First-principles data

## (101)-oriented α-cristobalite SiO$_2$ with a single-silanol surface concentration of 4.9 × 10¹⁴ cm⁻², Si atom (in Cl2HOSi; bonded to O and 2 Cl, and to O of the surface) of the adsorbed product of the step O-SiCl3* + H2O → O-SiCl2(OH)* + HCl (earlier: SiCl4 binds at O-H and loses Cl as HCl), coverage 0.61 per nm²
r2SCAN ΔSCF on r2SCAN+rVV10 geometries results
remark: not checked against measurements; the product may have lower forms
Si 2p3/2 binding energy shift relative to Si bonded to 4 Cl in gas-phase SiCl$_4$: -1.10 eV
initial-state Si 2p3/2 chemical shift referenced to Si bonded to 4 Cl atoms in the free SiCl$_4$ molecule: -0.85 eV
electronic relaxation part of the silicon 2p3/2 XPS shift, referenced to Si attached to 4 Cl in SiCl$_4$ vapour: -0.25 eV

## Pb (metallic lead) [Fm$\bar{3}$m, cubic], type A step (close-packed edge, {100}-type riser) between (111) terraces, unreconstructed, one layer high, from the vicinal (223) surface with terraces 14.1 Å wide
RPBE on rescaled PBEsol geometries results
remark: the same calculation in r2SCAN+rVV10 missed its lab check; not converged with the slab's thickness or the k-mesh
E$_{step}$ per period along the step: 81 meV
step line energy: 22.5 meV/Å

## Si_Ru at the Σ3 (111)[1$\bar{1}$0] STGB in CsCl-type RuAl, one solute atom per 0.62 nm²
r2SCAN results
remark: not checked against measurements; the fracture surfaces are metastable
change in Griffith work of interfacial separation per solute atom (Rice-Wang, negative if embrittling), solute at the energetically preferred site on either fracture surface: -0.91 eV
ΔW$_{sep}$ (solute at its lowest-energy fracture-surface site): -0.24 J m⁻²
surface binding energy of the solute with respect to a substitutional site in bulk RuAl, most stable site on either fracture surface, negative for binding: -2.29 eV

## splitting of CCHCC* into co-products CHC* and C2* on the (0001) face of cobalt
rev-vdW-DF2 results
remark: not checked against measurements
ΔE$_{rxn}$ (species adsorbed separately): 0.23 eV

## oxygen replacing one titanium atom 4.6 Å below the C54 TiSi$_2$(131) surface terminated by silicon and titanium, axes a < b < c, O relaxes off the site
r2SCAN+rVV10 on rescaled rev-vdW-DF2 geometries results
remark: the same calculation in rev-vdW-DF2 missed its lab check on pure metals
incorporation energy of O in place of Ti (vs. gaseous H$_2$O less H$_2$ for O, crystalline Ti for the removed atom): 3.52 eV

## bond scission of adsorbed CH$_2$CHCHC that gives CHCHCHC* and H* on molybdenum (110)
optB88-vdW//rev-vdW-DF2 results
remark: the same calculation in rev-vdW-DF2 missed its lab check
forward activation barrier from the adsorbed reactant: 0.35 eV

## Bi-doped polar orthorhombic HfO$_2$ (Pca2₁) with Bi on 12.5% of cation sites and charge-compensating vacancies on 3.12% of O sites, stress-free, one quasi-random Hf28Bi4O62 cell, uniform polarization reversal through the tetragonal structure
LDA results
remark: not checked against measurements
polarization reversal barrier: 58.9 meV per formula unit
relative energy of the reversed state (initial state = 0, dopants not redistributed): 30.2 meV per formula unit
spontaneous polarization P$_s$ (half the switched charge along c): 43.5 μC cm⁻²

## NiSi$_2$ (nickel disilicide) [Fm$\bar{3}$m, cubic]
RPBE + defect scattering theory results
remark: not checked against measurements; the real crystal may never be dilute in its defects
residual resistivity per at.% excess Si in the dilute limit, with Ni vacancies as the compensating defect: 20.1 micro-ohm cm

## gas-phase dissociation InCl(OiPr) → In(OiPr) + Cl
PBE0-D3(BJ)//ωB97X-D3(BJ) results
remark: not checked against measurements
bond dissociation energy (BDE) at 0 K: 2.13 eV

## SiO$_2$ on (001) silicon, Si atom (bonded to 1 F at 1.61 Å and 3 Si at 2.33 to 2.43 Å; bonded to the added F; 0.8 Å into the Si from the interface) at a Si dangling bond (backed by three Si) with added F (charge 0; at the interface) in a stack
HSE06 ΔSCF results
remark: atoms' shifts narrowly missed their lab check; one small model of the interface; the frozen core made Si's shifts 12% too large in test molecules
XPS binding-energy shift of Si 2p from the same atom's defect-free value: 1.01 eV

## additional H atom in a-TiN, mean over cells, most stable site half filled in equilibrium with ideal H2 gas
RPBE on rescaled r2SCAN geometries results
remark: not checked against measurements; a learned potential made the glass
lg(p$_{gas}$/bar) at 25 °C: -7.1
lg(p$_{gas}$/bar) at 100 °C: -4.3
lg(p$_{gas}$/bar) at 400 °C: 0.8

## initially bare NiAl(110), after adsorbing 4.3 F per nm², removal of one surface atom as AlF3(g), 0.92 nm² cell
RPBE//r2SCAN+rVV10 results
remark: not checked against measurements; a rebuilt layer, which a real surface needn't reach; an upper bound
ΔE$_{rem}$ (minimum over sites found, any ligands supplied by the surface): 1.49 eV

## Ge on Se's site in free-standing monolayer InSe
r2SCAN+rVV10 + SOC results
remark: such values missed their lab check
transition level ε(0/-) measured from the VBM: 1.47 eV
transition level ε(0/-) measured down from the CBM: 0.57 eV
ε(0/-1) − E$_{vac}$: -4.77 eV
transition level ε(-/2-) measured from the VBM: 2.31 eV
transition level ε(-/2-) measured down from the CBM: -0.27 eV
ε(-1/-2) − E$_{vac}$: -3.93 eV

## hydroxyl-covered β-Ga$_2$O$_3$(010) surface bearing 5.8 terminal and 5.8 bridging OH groups nm⁻², reaction O-H* + SnMe4 → O-SnMe3* + CH4 (first ligand exchange), 1.37 nm² cell
r2SCAN+rVV10 results
remark: this method missed its lab check on barriers
activation energy from the adsorbed state: 1.38 eV
apparent barrier referenced to separated reactants: 0.73 eV
ΔE‡_rev (adsorbed products): 2.04 eV
overall kinetic barrier for reaction and desorption (largest cumulative climb between any state and a later one): 1.38 eV

## abstraction Si$_2$H$_6$(g) + H(g) → SiH$_3$SiH$_2$(g) + H$_2$(g)
r2SCAN-D4//ωB97X-D3(BJ) results
remark: the same calculation in ωB97M-V missed its lab check on activation energies
activation enthalpy ΔH‡ at 298 K for the doublet pathway from isolated reactants: -13.4 kJ mol⁻¹

## gaseous SnMe2(NH2)2, name: diamidodimethyltin
ωB97M-V without VV10//ωB97X-D3(BJ) results
remark: not checked against measurements
rotationally averaged electronic polarisability in the static limit: 12.5 Å3